Calculations on the reaction CH3CH2C* → CH3CHC* + H* on Mo(110) with rev-vdW-DF2 yield a C-H distance in the transition state (breaking bond) of 1.58 Å, a magnitude of the transition state's imaginary frequency (rigid slab) of 905 cm-1, a net Bader charge on the adsorbate in the transition state of -1.05 e and a zero-point correction to the forward barrier of -0.15 eV.

With rev-vdW-DF2, we obtain for c-[C(CH(CH2)2)CCHC(CH3)(O)CCH]* + O* → c-[C(CH(CH)(CH2))CCHC(CH3)(O)CCH]* + OH* on Ru(10-15) a C-H distance in the transition state (breaking bond) of 1.50 Å, a H-O distance in the transition state (forming bond) of 1.22 Å, a magnitude of the transition state's imaginary frequency (rigid slab) of 1726 cm-1, a net Bader charge on the adsorbate in the transition state of -2.33 e and a zero-point correction to the forward barrier of -0.12 eV.

Calculations on the C2H5 + O → C2H4 + OH reaction with all species adsorbed on Rh(111) with rev-vdW-DF2 yield a C-H distance in the transition state (breaking bond) of 1.43 Å, a H-O distance in the transition state (forming bond) of 1.38 Å, a magnitude of the transition state's imaginary frequency (rigid slab) of 1447 cm-1, a net Bader charge on the adsorbate in the transition state of -0.65 e and a zero-point correction to the forward barrier of -0.17 eV.

With rev-vdW-DF2, we obtain for cyclo[CCH2CH2CHCH(O)CH2CH2CH]_ad + O_ad → cyclo[CCCH2CH2CH(O)CHCH2CH2]_ad + OH_ad on the (211) surface of Ir a C-H distance in the transition state (breaking bond) of 1.42 Å, a H-O distance in the transition state (forming bond) of 1.27 Å, a magnitude of the transition state's imaginary frequency (rigid slab) of 1547 cm-1, a net Bader charge on the adsorbate in the transition state of -1.15 e and a zero-point correction to the forward barrier of -0.18 eV.